Simulation summary

beta-HgS (space group F-43m), (110) surface, 12.5 Å film
functional: DFT-PBEsol
VBM depth below vacuum: 5.51 eV
experiment: HgS (phase not stated): ionisation energy = 5.9 eV (photoelectric threshold)

A-lanthana, neutral copper in an interstitial position, 30 atoms per supercell
functional: DFT-PBEsol
maximum host-atom displacement: 0.187 Å

intermetallic NiFe, (101)-oriented film, ~10 Å slab cut parallel to {111} of the cubic parent structure, with Al occupying the outermost Fe sites
functional: DFT-PBEsol
magnetization M: 0.94 Bohr magnetons per atom

W$_{2}$SSe$_{3}$ (space group C2/m), two-dimensional structure, 2L
functional: r2SCAN+D3(BJ)
E$_{vac}$ − E$_{CBM}$: 3.92 eV